Computed values

Task: estimate the RPBE at r2SCAN's lattice result for B on Si's site next to C on Si's site in beta-Si3N4 (space group P63/m) (charge 0, C1 symmetry).
Answer: minimum C-N bond distance at the defect site 1.356 Å and mean B–N distance (defect B to 3 N neighbours) 1.574 Å

Q: What does r2SCAN+rVV10 give for a C atom (in C10H24MoN3; bonded to N and 3 C; one of 2 alike) of the adsorbed product of the step O-H* + Mo(NtBu)2(NMe2)2 → O-Mo(NtBu)2(NMe2)* + HNMe2 on OH-terminated α-cristobalite SiO₂(101) bearing 4.9 single Si–OH groups per square nanometer (0.61 nm⁻² coverage) (remark: the product may have lower forms)?
A: The carbon–nitrogen bond length is 1.45 Å, the length of the C–C bond is 1.53 Å and the vertical distance above the highest heavy atom of the adsorbate-free surface is 2.6 Å.

Task: estimate the PBEsol at r2SCAN's lattice result for C at an interstitial site in wurtzite AlN (Cs geometry, charge q = 0) (remark: the ground state's spin is unsure).
Answer: C–N bond length at the defect 1.311 Å